{"formula": "B2F2O3Sn", "sg": "P31m", "case": "N dopant on an O site, under the most favorable growth conditions for the defect", "xc": "r2SCAN+rVV10 with HSE06 band edges", "remark": "further charges may be stable", "formation energy (EF = Eg/2) [eV]": 1.07}
{"formula": "SrCa2Zn intermetallic", "sg": "Pnma", "xc": "DFT-r2SCAN", "Vzz(Sr) [×10²¹ V/m²]": -2.99, "asymmetry parameter of the electric field gradient at Sr": 0.81, "Sr quadrupolar coupling magnitude [MHz]": 22.0, "Sr NQR frequency ν_NQR (highest line) [MHz]": 3.47, "Vzz(Ca) [×10²¹ V/m²]": 1.91, "asymmetry parameter of the electric field gradient at Ca": 0.22}
{"formula": "CoFeIr2Nb2Zn2", "sg": "P-4m2", "xc": "r2SCAN+SOC", "MCA constant [MJ/m³]": 0.35, "magnetic anisotropy energy (MAE) [meV per magnetic atom]": 0.12}
{"formula": "FO4PZr", "sg": "C2/c", "xc": "DFT-r2SCAN", "rms vibrational amplitude of zirconium along a single axis at T = 0 K [Å]": 0.036, "rms vibrational amplitude of phosphorus along a single axis at T = 0 K [Å]": 0.041, "rms vibrational amplitude of oxygen along a single axis at T = 0 K [Å]": 0.062, "rms vibrational amplitude of fluorine along a single axis at T = 0 K [Å]": 0.064}
{"formula": "scheelite-type potassium tetraoxotechnetate(VII)", "sg": "I41/a", "case": "at 300 kelvin", "xc": "DFT-r2SCAN", "phonon frequency below which 50% of the heat is carried for a grain size of 100 nm [cm-1]": 50, "phonon frequency below which 90% of the heat is carried for a grain size of 100 nm [cm-1]": 903}
{"formula": "TaNiB2 (tantalum nickel boride)", "sg": "Pnma", "case": "holes in the valence band", "xc": "HSE06+SOC", "S (600 K, doping 1e+20 cm⁻³) [μV/K]": 9}
{"formula": "Mg2TaN3 (magnesium tantalum nitride)", "sg": "C2/m", "case": "O dopant on a N site, Wyckoff site 8j, x = 0.25, y = 0.17, z = 0.27, optimal growth conditions for forming the defect", "xc": "r2SCAN with HSE06 band edges", "remark": "further charges may be stable", "E_f(q = 0, EF = E_VBM) [eV]": 0.69}
{"formula": "V2FeB2 (vanadium iron boride)", "sg": "P4/mbm", "xc": "r2SCAN+SOC", "MCA constant [MJ/m³]": -0.29, "magnetic anisotropy energy (MAE) [meV per magnetic atom]": -0.085}
{"formula": "scandium orthoaluminate perovskite", "case": "Mg dopant on a Sc site, under the most favorable growth conditions for the defect", "xc": "r2SCAN with HSE06 band edges", "remark": "further charges may be stable", "formation energy (EF = Eg/2) [eV]": -0.32}
{"formula": "lead chloride (100) [Pnma] contacted by titanium nitride (100) [Fm-3m]", "xc": "r2SCAN+rVV10 with HSE06 band edges", "remark": "this method failed a lab check: a barrier's change between two metals on one substrate", "Schottky barrier to the conduction band [eV]": 0.20}
{"formula": "non-crystalline S82Sb18", "xc": "a learned potential", "remark": "the network and its density may be an artifact of the potential", "mean coordination number": 2.193}
{"formula": "potassium bismuthide (10-11) [P63/mmc] grown on K2HgO2(101) [I4/mmm]", "xc": "r2SCAN+rVV10 with HSE06 band edges", "remark": "this method missed its lab check", "electron barrier from the substrate into the film [eV]": -0.03}
{"formula": "V5RhIr4 intermetallic", "sg": "P4/mmm", "xc": "DFT-r2SCAN", "fractional change in magnetic moment per fractional change in volume": 5.84, "hydrostatic bulk modulus [GPa]": 267}
{"formula": "IrPdAl2 intermetallic", "sg": "P4/mmm", "xc": "DFT-r2SCAN", "Vzz(Ir) [×10²¹ V/m²]": 9.45, "asymmetry parameter of the electric field gradient at Ir": 0.00, "Ir quadrupolar coupling magnitude [MHz]": 186, "Ir NQR frequency ν_NQR (highest line) [MHz]": 93.2}
{"formula": "orthorhombic perovskite samarium nickel oxide", "xc": "r2SCAN+U", "Sm 5d orbital occupancy per atom": 1.2, "centroid of the occupied Sm 5d PDOS (E_VBM = 0) [eV]": -3.40, "Ni 3d orbital occupancy per atom": 8.1, "centroid of the occupied Ni 3d PDOS (E_VBM = 0) [eV]": -3.76, "O 2p orbital occupancy per atom": 4.9, "centroid of the occupied O 2p PDOS (E_VBM = 0) [eV]": -2.94}
{"formula": "FeNiAs (iron nickel arsenide)", "sg": "P4/nmm", "xc": "r2SCAN+SOC", "μ_orb of Fe (spins ∥ c) [Bohr magnetons]": 0.045, "orbital moment per Fe atom (M ∥ a) [Bohr magnetons]": 0.043}
{"formula": "LaMg8Ir4", "sg": "I4/mmm", "case": "193Ir Mössbauer spectrum", "xc": "DFT-r2SCAN", "nuclear quadrupole splitting of Ir [mm/s]": -6.39, "Vzz(Ir) [×10²¹ V/m²]": -41.4, "asymmetry parameter of the electric field gradient at Ir": 0.08}
{"formula": "InAl7N8 (indium aluminum nitride)", "sg": "Cm", "xc": "DFT-r2SCAN", "remark": "signs depend on the cell's orientation", "nonlinear optical coefficient d11 [pm/V]": -2.18, "nonlinear optical coefficient d33 [pm/V]": 0.33, "nonlinear optical coefficient d13 [pm/V]": -0.14, "nonlinear optical coefficient d32 [pm/V]": -0.09, "nonlinear optical coefficient d12 [pm/V]": -0.07, "nonlinear optical coefficient d31 [pm/V]": 0.02}
{"formula": "AuPSe", "sg": "Pca21", "case": "197Au Mössbauer spectrum", "xc": "r2SCAN+rVV10", "nuclear quadrupole splitting of Au [mm/s]": 2.57, "Vzz(Au) [×10²¹ V/m²]": 24.1, "asymmetry parameter of the electric field gradient at Au": 0.18}
{"formula": "magnesium orthovanadate", "sg": "Cmce", "case": "neutral O-site vacancy, Wyckoff site 16g, x = 0.23, y = 0.12, z = 0.5, oxygen-rich environment", "xc": "DFT-r2SCAN", "formation enthalpy [eV]": 5.45}
{"formula": "iron diselenide (010) [Pnnm] grown on silica(100) [P41212]", "xc": "r2SCAN+rVV10 with HSE06 band edges", "hole barrier from the film into the substrate [eV]": 3.53, "electron barrier from the substrate into the film [eV]": -2.47}
{"formula": "Fr3BiF7 (francium bismuth fluoride)", "sg": "Cm", "xc": "DFT-r2SCAN", "electron effective mass along a [m_0]": 2.7, "me* along b [m_0]": 8.9}
{"formula": "K2PdC2 (potassium palladium carbide)", "sg": "P-3m1", "case": "at 300 kelvin", "xc": "DFT-r2SCAN", "median lifetime of heat-carrying phonons along the direction of highest thermal conductivity [ps]": 2.3}
{"formula": "dicalcium germanate", "sg": "Fddd", "xc": "DFT-r2SCAN", "m_pol (holes) [m_0]": 6.1}
{"formula": "Sr6IrSb2 (strontium iridium antimonide)", "sg": "P-62m", "xc": "r2SCAN+rVV10", "Vzz(Ir) [×10²¹ V/m²]": -0.84, "asymmetry parameter of the electric field gradient at Ir": 0.00, "Ir quadrupolar coupling magnitude [MHz]": 16.5, "Ir NQR frequency ν_NQR (highest line) [MHz]": 8.26}
{"formula": "Co2Rh3 intermetallic", "sg": "C2/m", "xc": "r2SCAN+SOC", "cobalt orbital moment m_orb for the [0.42 0 1] spin direction [Bohr magnetons]": 0.094}
{"formula": "O-terminated diamond(100) contacted by lutetium monosilicide", "xc": "DFT-r2SCAN", "energy per unit interface area [J/m²]": -3.80}
{"formula": "4H-carborundum", "sg": "P63mc", "case": "B dopant on a C site adjacent to an Al dopant on a Si site", "xc": "DFT-r2SCAN", "binding energy of the complex for Al_Si⁻¹ + B_C⁰ -> (Al_Si-B_C)⁻¹ (isolated defects minus complex) [eV]": 0.20, "binding energy of the complex for Al_Si⁻¹ + B_C⁻¹ -> (Al_Si-B_C)⁻² (isolated defects minus complex) [eV]": -1.02}
{"formula": "Ni(111) on SiO2(111) (α-cristobalite structure)", "xc": "r2SCAN+rVV10", "remark": "this method failed a lab check: a work of adhesion's change between two substrates", "reversible work per unit area to separate the interface into two free surfaces [J/m²]": 0.29, "work of adhesion (lesser of the work of separation and twice the metal surface energy) [J/m²]": 0.29, "contact angle (CA) [°]": 152, "measured": "Ni on SiO2: work of adhesion = 1.02 J/m² (liquid metal, sessile drop)"}
{"formula": "MgHgSi2P4", "sg": "I-4", "xc": "DFT-r2SCAN", "Hg quadrupolar coupling magnitude [MHz]": 110, "Hg NQR frequency ν_NQR (highest line) [MHz]": 54.8}
{"formula": "yttrium monoaluminate", "sg": "Pmc21", "xc": "DFT-r2SCAN", "remark": "signs depend on the cell's orientation", "nonlinear optical coefficient d32 [pm/V]": -0.01}
{"formula": "Fe2Ni9Sn", "sg": "P4/mmm", "xc": "r2SCAN+SOC", "μ_orb of Fe (spins ∥ c) [Bohr magnetons]": 0.052, "orbital moment per Fe atom (M ∥ a) [Bohr magnetons]": 0.051}